First-principles data

We ran HSE06 on Si8C2Sn3Ge3 (C2) (remark: doubtful: it includes the strain energy of another functional's geometry) and found that its energy of mixing from Si4CGe3 and Si4CSn3 in the Pmm2 structure is 23.06 meV/atom.